Computed values

Q: What does GGA-PBEsol give for SnSi4Ge4C [Cm] ((100)-plane biaxial strain: +2.25%, cell clamped out of plane)?
A: The energy relative to the unstrained cell is 11.85 meV/atom and the mean in-plane stress, positive in tension is 4.086 GPa.

Task: estimate the GGA-PBEsol result for ZnNi3Y2Ge4 [P-4m2] (under 12 GPa).
Answer: volume 14.7 Å³/atom